Simulation summary

compound	system	method	remark	avg. Be Born effective charge (BEC, aa component) [e]	average Be Born charge Z* parallel to b [e]	average c-axis Born charge of beryllium [e]	avg. Mg Born effective charge (BEC, aa component) [e]	average Mg Born charge Z* parallel to b [e]	average c-axis Born charge of magnesium [e]
B1 MgO with 2 substitutional Be on the Mg sublattice per 16-formula-unit supercell	one quasi-random supercell, film orientation: (001), biaxial strain: +1%, space group: P1, pseudocubic axes: a ≤ b	PBEsol on r²SCAN+rVV10 geometries	not checked against measurements	1.90	1.95	1.92	1.98	1.97	1.96